OH on the bare cobalt (0001) surface, molecularly adsorbed at 1.19 per nm² / RPBE / shortest bond from adsorbate O to surface Co 2.02 angstrom
a-InGaZnO4 at a low density of 4.75 g/cm³, Ga atom (neighbours O at 1.83, 1.86, 1.89 and 1.91 Å; nearest metal In at 3.10 Å; 3.9 Å from the defect) at an O vacancy (charge +2; the missing O was bonded to 2 In and 1 Ga; nearest metals Ga at 2.0 Å, In at 2.4 Å, Zn at 2.8 Å, Ga at 2.8 Å and In at 2.8 Å) / r2SCAN (remark: not checked against measurements; a learned potential made the glass; includes a lasting rearrangement of the glass; without the cell's charged background, about 0.2 eV higher per unit of positive charge; with the core hole its sign may differ) / initial-state contribution to the Ga 1s binding energy shift from the average over Ga atoms in the defect-free film 0.21 eV / initial-state chemical shift of the Ga 1s XPS binding energy from the same atom's defect-free value 0.91 eV
*SiCl2F2 → *SiCl2F + *F on t-WSi2(112) (tetragonal phase, Si-terminated) / r²SCAN+rVV10//rev-vdW-DF2 (remark: the same calculation in rev-vdW-DF2 missed its lab check) / activation barrier relative to the adsorbed reactant 1.04 eV / transition-state energy referenced to the vapor-phase reactant 0.69 eV
wurtzite Zn0.67Mg0.33O doped with 8.33% Be on the cation sites, no applied stress, one SQS realization with cell contents Zn28Mg16Be4O48 / LDA (remark: not checked against measurements) / stiffened longitudinal acoustic velocity along c 7.09 km s⁻¹
TiN (100), bare, reaction Ru(chd)(CO)3 → C9H7O3Ru* + H* (by C-H scission, with the H going to the surface's N; Ru(chd)(CO)3 = tricarbonyl(1,3-cyclohexadiene)ruthenium), simulation cell cross-section 1.16 nm² / rev-vdW-DF2//r²SCAN+rVV10 (remark: r2SCAN+rVV10 missed its lab check on barriers) / reaction barrier from the adsorbed state 1.26 eV / ETS relative to the separated reactants 0.16 eV
4H-SiC, O in an interstitial position, 4H polytype, charge -1, spin 1/2, about Cs symmetry, nucleus: C with 4 Si at 1.82 to 1.88 Å, 1.88 Å from the atom with the most spin / PBEsol on HSE06 geometries (remark: this charge is never the stable one; probably depends on the cell's size) / integrated spin magnetization in the atom's Voronoi volume 0.027 electrons
gas-phase reaction cyclo[CH2CH2CH2CH2CHCH] → cyclo[CH2CH2CHCH2CHCH] + H / CCSD(T)//PBE0-D3(BJ) (remark: not checked against measurements) / reaction enthalpy at 298 K 413.2 kJ mol⁻¹
gaseous Co(acac)(CO)2, acac: acetylacetonato / ωB97M-V//PBE0-D3(BJ) (remark: a ground state's spin is unsure) / ground-state spin multiplicity (2S+1) 3
unimolecular decomposition of TaCl4(NC4H8)(g) to TaCl3(NC4H8)(g) and Cl(g), ligand: pyrrolidino / PBE0-D3(BJ)//ωB97X-D3(BJ) (remark: not checked against measurements) / bond dissociation energy D_0 3.89 eV
the aqueous cleavage of the Si-N bond of Si(OH)3-NHSi(OH)3 (a cluster model of silicon nitride) by HF with H3O⁺, 3 further explicit waters, etchant at 1 mol/L, its parts already together, associative path / PBE0-D3(BJ)/SMD//B3LYP-D4 (remark: this method missed its lab check; ωB97M-V's Si-N barriers are far below those from measured etch rates) / overall free-energy barrier ΔG‡ (25 °C, largest climb from the reactants or any earlier minimum) 24.1 kJ mol⁻¹ / log10 of the Eyring rate constant per bond (s⁻¹) at 25 °C and 1 M preassociated etchant 8.6
product complex (PC) of WCl5(g) + Si(NH2)3(g) → WCl4(g) + SiCl(NH2)3(g), triplet; second reactant: a molecular model of a K centre, which is a threefold Si with an unpaired electron; surface modeled: silicon nitride / r²SCAN-D4//ωB97X-D3(BJ) (remark: not checked against measurements; strong spin-orbit coupling is left out) / ΔH_298 with respect to the isolated reactants -314.4 kJ mol⁻¹
InP, F at the P position, defect charge +2, F in a relaxed off-site position, scattering by free carriers excluded, 1e20 defects per cm³ / r²SCAN + T-matrix and Boltzmann transport (remark: this method missed its lab check on dopants that give free carriers; the defect's scattering is probably a little low; rough, as a distortion around the defect is nearly unstable) / mean defect scattering rate of 0.5 THz phonons 0.72 ns⁻¹ / mean defect scattering rate of 1 THz phonons 53 ns⁻¹ / mean defect scattering rate of 1.5 THz phonons 96 ns⁻¹ / mean defect scattering rate of 2 THz phonons 63 ns⁻¹ / mean defect scattering rate of 3 THz phonons 70 ns⁻¹
the gas-phase reaction Ta(CH3)3Cl2 → Ta(CH3)2Cl2 + CH3 / r²SCAN+rVV10//PBE0-D3(BJ) (remark: not checked against measurements) / reaction enthalpy at 298 K 238.7 kJ mol⁻¹
zircon-type HfSiO4, P at the Hf position / DD-RSH-CAM / minimum P–O interatomic distance in charge state -3 1.77 angstrom / magnitude of the P displacement from its lattice site for defect charge -3 0.61 angstrom
heavily molybdenum-doped ZnO (P63mc, 2.78% of the zinc replaced, 1.2×10²¹ dopant atoms/cm³), ordered neutral dopants, r2SCAN lattice parameters of the pristine host, site symmetry 3m, spin-orbit coupling neglected / HSE06 on r²SCAN geometries (remark: not checked against measurements) / computed mean energy of the majority-spin Mo d level in the gap (above the valence band edge) 0.97 eV / computed bottom of the majority-spin Mo d level in the gap (above the valence band edge) 0.95 eV / computed top of the majority-spin Mo d level in the gap (above the valence band edge) 0.990 eV / filling of the majority-spin Mo d level in the gap 100 % / share on Mo of the majority-spin Mo d level in the gap 68 %
CH3O(ads) → HCHO(ads) + H(ads) on HfSi(210) (Si termination, b < c < a setting) / harmonic transition-state theory on rev-vdW-DF2 (remark: this method missed its lab check on barriers) / log10 kf(200 °C) in s⁻¹ -1.4 / log10 kf(300 °C) in s⁻¹ 0.8 / log10 kf(400 °C) in s⁻¹ 2.5 / log₁₀(k_−1/s⁻¹), reverse step, per site with θ = 1 for each reacting adsorbate, T = 300 °C 6.1
gas-phase reaction Si(NH2)4 → Si(NH2)3 + NH2 / a collision-limit estimate on PBE0-D3(BJ) (remark: not checked against measurements) / log10 k∞ (s⁻¹), upper bound, 200 °C -30.3 / log10 k∞ (s⁻¹), upper bound, 300 °C -21.6 / log10 k∞ (s⁻¹), upper bound, 400 °C -15.5
amorphous In-Ga-Zn oxide (In:Ga:Zn = 1:2:1), In atom (bonded to 6 O; 3.52 Å from the defect) at an O vacancy holding one H (charge -1; as H on metal; the missing O was bonded to 1 Ga and 3 Zn; nearest metals Zn at 1.7 Å, Zn at 1.8 Å, Zn at 2.3 Å, Ga at 2.8 Å and In at 3.5 Å) / HSE06 on r²SCAN geometries (remark: such values missed their lab check, which had only other elements; a learned potential made the glass; metals trap two of the electrons, and in HSE06 such forms are almost never as stable as charge +1) / indium-115 quadrupolar coupling C_Q 147 MHz
rearranged form of fluorinated rutile TiO2(110), with terminal F and bridging F, after replacing 1.7 O per nm² by 2 F each, removal of one surface atom as TiF4(g), 1.15 nm^2 surface supercell / RPBE//r²SCAN+rVV10 (remark: not checked against measurements; a rebuilt layer, which a real surface needn't reach; an upper bound; sensitive to the slab's thickness) / E_rem, lowest value among the sites found, any ligands sourced from the surface 0.34 eV
Ag-for-B substitution in a suspended h-BN monolayer / r²SCAN+rVV10 + spin-orbit coupling (remark: such values missed their lab check) / ε(+/0) − Ev -0.68 eV / charge-state transition energy E(+1/0) on the absolute vacuum scale -6.72 eV / ε(0/-) − Ev 2.80 eV / charge-state transition energy E(0/-1) on the absolute vacuum scale -3.24 eV / ε(-/2-) − Ev 5.34 eV / charge-state transition energy E(-1/-2) on the absolute vacuum scale -0.70 eV
chlorine at the coincidence-lattice interface between the (111) face of Cu and the (0001) face of Ti, 1 solute per 0.66 nm², 4:3 surface unit cell match, twist angle 30°, Ti strain -0.6% and -0.6% / RPBE (remark: not checked against measurements; an idealized interface, with no sites tried inside the Ti; a lower, rearranged form isn't counted) / segregation energy at the preferred site with respect to the substitutional position in bulk Cu (negative = exothermic) -1.28 eV
silicon (100)-(2×1) with a single chlorine on each dimer atom, etch step (*Ge)2SiCl2 + Cl2(g) → (*Ge)SiCl3 + *GeCl (Cl2 breaking the Si-Ge back bond; once the site has reacted with 1 Cl2; Ge in place of two of the site's Si neighbours), 1.18 nm^2 surface supercell / RPBE//r²SCAN+rVV10 (remark: r2SCAN+rVV10 missed its lab check on barriers; a lower path may exist; includes the strain of a crowded layer) / energy barrier from the adsorbed state 1.12 eV / transition state energy with respect to the separated reactants 1.23 eV / activation barrier in the reverse direction 2.60 eV / maximum energy climb along the reaction path, from any state to a later one 1.23 eV
Ir(111), with a quarter layer of O in fcc hollows (2×2), etch step *Ir + *OH + HCl(g) → *Ir-Cl + H2O(g) (HCl turning OH into H2O; once the site has reacted with 1 HCl), 1.02 nm^2 surface supercell / rev-vdW-DF2//r²SCAN+rVV10 (remark: not checked against measurements; a better way to the gas may need less; no saddle was found) / overall barrier including desorption (largest rise from any state to a later one) 0.91 eV
amorphous Ga-Zn oxide (Ga:Zn = 1:2), O atom (bonded to 2 Ga and 1 Zn; 2.23 Å from the defect) at interstitial H (charge +1; as a hydroxyl; nearest metals Zn at 2.5 Å, Zn at 2.5 Å, Zn at 2.5 Å, Zn at 2.9 Å and Ga at 2.9 Å) / r2SCAN (remark: not checked against measurements; a learned potential made the glass; without the cell's charged background, about 0.2 eV higher per unit of positive charge; with the core hole its sign may differ) / initial-state contribution to the O 1s binding energy shift from the average over O atoms in the defect-free film 0.73 eV / initial-state chemical shift of the O 1s XPS binding energy from the same atom's defect-free value 0.20 eV